DFT results

indium gallium oxide (amorphous, 3 In per 1 Ga), O atom (bonded to 3 In; 3.48 Å from the defect) at an O vacancy (charge 0; the missing O was bonded to 2 In and 1 Ga; nearest metals Ga at 1.6 Å, In at 2.2 Å, In at 2.6 Å, Ga at 3.0 Å and In at 3.6 Å) by HSE06 on r²SCAN geometries (remark: such values missed their lab check; a learned potential made the glass) -> ¹⁷O C_Q 5.72 MHz
wurtzite-type AlN with zinc substituted on 12.5% and molybdenum on 4.17% of the cation sites, σ = 0, monodomain, single SQS configuration, Al₄₀Zn₆Mo₂N₄₈ by HSE06 hybrid DFT (remark: the same calculation in r2SCAN+rVV10 missed its lab check) -> piezoelectric strain constant d33 6.5 pm/V, piezoelectric strain constant d31 -2.5 pm/V, piezoelectric strain constant d15 -2.6 pm/V, thin-film piezoelectric coefficient d33,f along c, substrate-clamped 4.78 pm/V
gas-phase dissociation ZnMeF → ZnMe + F by B2GP-PLYP-D3(BJ)//ωB97X-D3(BJ) (remark: not checked against measurements) -> dissociation energy at 0 K 5.49 eV
two-dimensional CuInP₂S₆ monolayer of the CuInP₂S₆ type, biaxial strain ε = -1%, uniform polarization switching, fixed cell by HSE06 on r²SCAN+rVV10 geometries (remark: not checked against measurements; not at this method's own saddle) -> switching barrier 221.21 meV per 10-atom cell
clean Si(001)-2×1 whose outermost atomic layer is Sb, neutral P atom on Si's site, 2.36 nm² simulation cell by r²SCAN+rVV10 (remark: this method missed its lab check; includes a rearrangement of the surface) -> E(layer 3, under a dimer row) − E(layer 9) -0.12 eV
O* + NH₂* → OH* + NH* on Si-terminated Mo₃Si(110) by rev-vdW-DF2 -> nitrogen-hydrogen distance in the activated complex (bond being broken) 2.19 Å, transition-state H–O distance for the bond being formed 0.98 Å, magnitude of the TS imaginary frequency with the slab atoms held fixed 100 cm⁻¹, total net Bader charge of the adsorbed species in the TS geometry -2.03 e, zero-point vibrational energy correction to the forward reaction barrier -0.07 eV
gallium(III) nitride (No. 186), Mg interstitial at a perfect basal screw dislocation, Burgers vector 1/3⟨11-20⟩, line along ⟨11-20⟩, core structure: shuffle set, in the middle of a six-membered ring, one defect per 12.7 Å of line by dielectric-dependent r²SCAN hybrid on r²SCAN geometries (remark: the same calculation in r2SCAN missed its lab check in Si) -> binding energy to the dislocation (positive = attractive) for a mid-gap Fermi level, charge state 0 at the core and +2 in the bulk 1.76 eV
ScSi (Cmcm), randomly placed Si atoms on Sc sites, 6.2 per 100 lattice sites, or 12% of the Sc sites by r²SCAN on PBEsol geometries (remark: many defects may have changed form on relaxing) -> DOS at EF 0.48 states/(eV atom)
elemental silicon (No. 227), ordered B-for-Si substitution (1 per 8 Si sites), neutral Si₇B supercell, space group P4̄3m, (111)[112̄] shear, all other stress components relaxed by GGA-PBEsol -> shear stress (true) at 35% applied shear strain 6.77 GPa
titanium monosilicide (No. 62), diffusion of interstitial F by PBEsol on rescaled r²SCAN geometries (remark: not checked against measurements) -> migration energy Em along [010] excluding zero-point energy 0.84 eV, migration energy Em along [010] including r2SCAN ZPE 0.83 eV
SiH₄ on 4H-polytype SiC(0001̄) whose top C atoms each carry one H, molecular adsorption, coverage 1.02 nm⁻² by r²SCAN+rVV10 (remark: not checked against measurements) -> E_ads (negative for stable adsorption) -0.16 eV
the reactant complex of the gas-phase oxidative addition RhCl(CO) + N2H4 → Rh(NH2)2Cl(CO), triplet by PW6B95-D3(BJ)//ωB97X-D3(BJ) (remark: not checked against measurements) -> ΔH_298 with respect to the isolated reactants -93.2 kJ/mol
the intrinsic stacking fault on (111) in a random fcc Ir0.75Pt0.25 alloy, without segregation by PBEsol on r²SCAN geometries (remark: the same calculation in r2SCAN missed its lab check) -> fault energy 361 mJ/m²
Ca₆Ag₁₆N (No. 229), cell and coordinates from the r²SCAN meta-GGA by LAK -> Fermi velocity averaged over the Fermi surface 5.89 ×10⁵ m/s
tantalum dihydride (No. 225), cell and coordinates from the r²SCAN meta-GGA by r2SCAN meta-GGA -> ρ₀λ product (constant mean free path approximation) 7.35 ×10⁻¹⁶ Ω m²
clean W(110), reaction C5H7O2* + H2 → Hacac + H* at a full inhibitor layer of acetylacetone (enol) (bound by Hacac → C5H7O2* + ½ H2; 2.7 per nm²), 1.48 nm² periodic slab model by r²SCAN+rVV10 (remark: this method missed its lab check on layers' densities and losses) -> activation energy from the adsorbed state 0.48 eV, apparent activation energy relative to the separated reactants 0.43 eV, highest barrier measured from an on-path minimum 1.67 eV, energy of the adsorbed products relative to the separated reactants -0.29 eV, overall reaction energy, separated reactants to separated products 2.28 eV, ΔE_des (gaseous product) 2.57 eV
reaction 4 CoSi(s) + Co(CH2CHCH2)(CO)3(g) → 5/2 Co2Si(s) + 3/2 SiO2(s) + 19/4 C(s) + 5/4 CH4(g) by rev-vdW-DF2 (remark: this method missed its lab check, putting depositions too far uphill) -> ΔEel for the reaction -8.73 eV, reaction free energy ΔG(T = 200 °C, pi = 1 bar for each gas) -8.06 eV, reaction free energy ΔG(T = 300 °C, pi = 1 bar for each gas) -7.93 eV, reaction free energy ΔG(T = 400 °C, pi = 1 bar for each gas) -7.79 eV
clean Ru(0001), reaction SiMe2(tBu)(NMe2) → C8H20NSi* + H* (by C-H scission; SiMe2(tBu)(NMe2) = (tert-butyl)(dimethylamino)dimethylsilane), supercell area 1.01 nm², p_gas = 10 Pa by transition-state theory on r²SCAN+rVV10 (remark: this method missed its lab check on sticking probabilities; assumes that the H is carried off) -> common logarithm of the net per-site reaction rate in s⁻¹ at 150 °C, competition from other reactions ignored 4.3, common logarithm of the net per-site reaction rate in s⁻¹ at 250 °C, competition from other reactions ignored 4.3, common logarithm of the net per-site reaction rate in s⁻¹ at 350 °C, competition from other reactions ignored 4.2, common logarithm of the net per-site reaction rate in s⁻¹ at 450 °C, competition from other reactions ignored 4.1
gas-phase dissociative ionization e⁻ + AlMe2(CH2tBu) → AlMe(CH2tBu) + CH3⁺ + 2 e⁻ by B2GP-PLYP-D3(BJ)//ωB97X-D3(BJ) (remark: not checked against measurements) -> thermodynamic energy threshold E_thr at 0 K 13.21 eV
SiCl₃CH₃* → CH₃* + SiCl₃* on Si-terminated CoSi₂(111) by RPBE//rev-vdW-DF2 (remark: a structure isn't fully relaxed) -> ETS relative to the gas-phase reactant 2.16 eV
titanium mononitride (No. 225), freestanding 0.75 nm (110) film, [11̄0] transport, 5 ML slab, 300 K by PBEsol on rescaled r²SCAN geometries (remark: not checked against measurements) -> ballistic conductance per width G/W at -0.2 eV relative to the Fermi level 8.21 G₀/nm, ballistic conductance per width G/W at -0.1 eV relative to the Fermi level 8.21 G₀/nm, ballistic conductance per width G/W at +0.1 eV relative to the Fermi level 9.58 G₀/nm, ballistic conductance per width G/W at +0.2 eV relative to the Fermi level 9.07 G₀/nm
fluorinated α-Al₂O₃ (0001) surface with an F coverage of 10.2 nm⁻², reaction Al* + 3 F* + C2H6(g) → Al vacancy + AlF2(C2H5)(g) + HF(g) at a top Al atom (originally bonded to 3 F and 3 O), restructured surface, 1.37 nm² supercell by HSE06-D3(BJ)//r²SCAN+rVV10 (remark: r2SCAN+rVV10 missed its lab check on which materials etch; the starting site has a lower form; the surface has many rebuilt forms, and lower ones may exist) -> ΔE_overall per atom removed 6.27 eV
gaseous GaBrI⁺, singlet, cation of: bromoiodogallium by ωB97X-D3(BJ) -> zero-point vibrational energy 0.052 eV
gaseous tetrafluoroethylene (C2F4), C atom (bonded to 2 F and C; one of 2 alike), isolated, in vacuum by r²SCAN ΔSCF on r²SCAN+rVV10 geometries -> vacuum-referenced C 1s core-level binding energy calibrated against one experimental peak 296.37 eV, C 1s chemical shift referenced to the carbon atom bonded to 4 H in the free CH₄ molecule 5.53 eV, C 1s CLS in the initial-state approximation, relative to C bonded to 4 H in an isolated CH₄ molecule 5.85 eV, final-state term of ΔBE(C 1s) vs. gas-phase CH₄ (reference C bonded to 4 H) -0.32 eV
InGaZnO₄ in the R3m structure with 25% Si occupancy of the In positions (dopant density 3.1×10²¹ cm⁻³), Ga/Zn layer-ordered crystal, periodic neutral dopants, pristine r2SCAN cell, no SOC by LAK on r²SCAN geometries (remark: not checked against measurements) -> zone-folding-corrected Fermi velocity ratio vF(doped)/vF(undoped band) 0.92, retained spectral weight (unfolded band, Fermi surface) 86 %, Si-projected weight of the band at EF 2.0 %, pre-doping band weight on the replaced atom at EF 5.9 %
interstitial H near the interface of HfO2/SiO2 on Si(001), 0.7 Å into the Si from interface 1, the upper (001) face of Si against SiO2, bonded to 2 Si at charge +1, bonded to 1 Si at charge -1 by r2SCAN meta-GGA (remark: one site in one model; shallow levels aren't counted) -> equilibrium charge state at EF = E_VBM of Si 1 e, charge state of lowest formation energy at the Si conduction band minimum -1 e
I in place of one Pt atom 4.0 Å below the Si-terminated PtSi(011) surface, axes b < a < c by RPBE on rescaled rev-vdW-DF2 geometries (remark: the same calculation in rev-vdW-DF2 missed its lab check on pure metals; a whole plane shifted sideways, so it may depend on the slab's size; metastable, as a structure with a displaced host atom lies over 1 eV lower) -> incorporation energy of I in place of Pt (I supplied by gaseous HI minus ½ H₂, displaced atom going to crystalline Pt) 6.19 eV
an adlayer of NiCp on Ni(111), 1.32 nm² cell by rev-vdW-DF2 -> work function at a coverage of 3.8 per nm² 4.22 eV, mean Bader charge per adsorbate at 3.8 per nm² -0.04 e, work function at a coverage of 4.5 per nm² 3.94 eV, mean Bader charge per adsorbate at 4.5 per nm² -0.13 e, work function at a coverage of 5.3 per nm² 4.38 eV, mean Bader charge per adsorbate at 5.3 per nm² -0.08 e
AlCl₂I adsorbed on the Al-terminated Al₃Ta(110) surface by rev-vdW-DF2 (remark: this method missed its lab check) -> adsorption energy (negative values indicate binding) -2.44 eV, formation energy relative to Al(s), HCl(g), HI(g) and H₂(g) -5.34 eV
gaseous RuCpEt(CO)2⁺, doublet, cation of: dicarbonyl(cyclopentadienyl)(ethyl)ruthenium by ωB97X-D3(BJ) -> zero-point vibrational energy 4.617 eV
wurtzite-type AlN with magnesium substituted on 8.33% and titanium on 8.33% of the cation sites, (0001) film, biaxial strain ε = -2%, one quasi-random cation arrangement in an Al₄₀Mg₄Ti₄N₄₈ cell by DFT-LDA (remark: not checked against measurements) -> √(C33^D/ρ) 10.50 km/s
bare silicon (001) wafer surface, 2×1 reconstructed, reaction 2 Bi (top layer) → Bi2(g) + a dimer vacancy (desorption of a group V dimer) at the two atoms of one dimer (bare Bi and bare Bi), 2.36 nm² simulation cell by r²SCAN+rVV10 (remark: its electronic state is in doubt) -> zero-point energy correction to the reaction energy to the separated products -0.09 eV